First-principles data

Task: estimate the r²SCAN result for the 197Au Mössbauer spectrum of Nb2AuSn [I4/mmm].
Answer: gold quadrupole splitting Δ -2.43 mm/s, EFG V_zz (Au) -22.9 ×10²¹ V/m² and electric field gradient asymmetry η at the gold nucleus 0.00

Task: estimate the r²SCAN+rVV10 result for OsAgRbCl6 [P1, no. 1].
Answer: average electron effective mass 6.60 m₀